{"formula": "ordered InSe0.75S0.25", "sg": "P3m1, No. 156", "case": "I at the Se position (I_Se) (site 1 of 3), 1 of 12 replaced", "xc": "PBE+D3(BJ)", "remark": "doubtful", "total spin magnetic moment of the cell [μB]": 0.112, "largest on-site spin moment [μB]": 0.005}
{"formula": "ordered Mg0.5Cd0.5S0.5Se0.5", "sg": "R3m, No. 160", "case": "P at the S position (P_S), 1 of 7 replaced", "xc": "DFT (r2SCAN)", "total spin magnetic moment of the cell [μB]": 1, "largest on-site spin moment [μB]": 0.294}
{"formula": "monoclinic Ga2O3", "case": "N at the O position (N_O) (site 3 of 3), 1 of 18 replaced", "xc": "r2SCAN+D3(BJ)", "total spin magnetic moment of the cell [μB]": 1, "largest on-site spin moment [μB]": 0.638}
{"formula": "PbPTe3", "case": "Se at the P position (Se_P) in a sheet, 1 of 6 replaced", "xc": "DFT (PBEsol)", "remark": "doubtful: the moment doesn't fit the electron count, so bands are partly filled on this k-mesh", "total spin magnetic moment of the cell [μB]": 0.502, "largest on-site spin moment [μB]": 0.051}
{"formula": "ordered Na0.5Li0.5C", "sg": "Imm2, No. 44", "case": "Ca at the Li position (Ca_Li), 1 of 8 replaced", "xc": "DFT-LDA", "remark": "doubtful", "total spin magnetic moment of the cell [μB]": 0.001, "largest on-site spin moment [μB]": 0.000}
{"formula": "clausthalite (PbSe)", "case": "In at the Pb position (In_Pb), 1 of 16 replaced", "xc": "DFT (PBE)", "remark": "doubtful", "total spin magnetic moment of the cell [μB]": 0.000, "largest on-site spin moment [μB]": 0.000}
{"formula": "Sn2SeO3", "sg": "R-3m, No. 166", "case": "As at the Se position (As_Se), 1 of 4 replaced", "xc": "DFT (PBEsol)", "total spin magnetic moment of the cell [μB]": 0.997, "largest on-site spin moment [μB]": 0.278}
{"formula": "Hf2TiS6", "case": "neutral Hf vacancy in a sheet, 36-atom cell", "xc": "DFT (PBE)", "remark": "doubtful: the moment doesn't fit the electron count, so bands are partly filled on this k-mesh", "total spin magnetic moment of the cell [μB]": 1.523, "largest on-site spin moment [μB]": 0.285}
{"formula": "HfSnS4", "sg": "P3m1", "case": "P substituting for S (site 3 of 4), 25% P", "xc": "r2SCAN+rVV10", "remark": "doubtful", "total spin magnetic moment of the cell [μB]": 0.094, "largest on-site spin moment [μB]": 0.042}
{"formula": "Ta2YLaO8", "sg": "P2, No. 3", "case": "W at the Ta position (W_Ta) (site 1 of 2), 1 of 4 replaced", "xc": "DFT (PBE)", "total spin magnetic moment of the cell [μB]": 1, "largest on-site spin moment [μB]": 0.664}
{"formula": "β-Ge3N4", "case": "neutral Ge vacancy (V_Ge), 28-site supercell", "xc": "DFT (PBE)", "total spin magnetic moment of the cell [μB]": 4, "largest on-site spin moment [μB]": 0.698}
{"formula": "SrBa5O6", "sg": "C2/m, No. 12", "case": "Rb at the Ba position (Rb_Ba) (site 1 of 3), 1 of 10 replaced", "xc": "DFT (PBEsol)", "remark": "doubtful: the moment doesn't fit the electron count, so bands are partly filled on this k-mesh", "total spin magnetic moment of the cell [μB]": 0.736, "largest on-site spin moment [μB]": 0.092}
{"formula": "willemite-II Si3N4", "sg": "I-43d, No. 220", "case": "Al at the Si position (Al_Si), 1 of 24 replaced", "xc": "PBE+D3(BJ)", "total spin magnetic moment of the cell [μB]": 1, "largest on-site spin moment [μB]": 0.054}
{"formula": "Sn3Zr3N8", "sg": "R-3m, No. 166", "case": "neutral Zr vacancy (V_Zr) (6-fold site), 28-site supercell", "xc": "DFT (r2SCAN)", "total spin magnetic moment of the cell [μB]": 4.001, "largest on-site spin moment [μB]": 0.401}
{"formula": "CuCdMg4O6", "sg": "P2/m, No. 10", "case": "N at the O position (N_O) (site 1 of 4), doped with 4.17% nitrogen", "xc": "DFT-LDA", "remark": "doubtful", "total spin magnetic moment of the cell [μB]": 5.002}
{"formula": "Si6GeSn5", "sg": "P3m1, No. 156", "case": "Mg at the Sn position (Mg_Sn) (site 5 of 5), 1 of 15 replaced", "xc": "DFT (PBE)", "remark": "doubtful", "total spin magnetic moment of the cell [μB]": 0.453, "largest on-site spin moment [μB]": 0.031}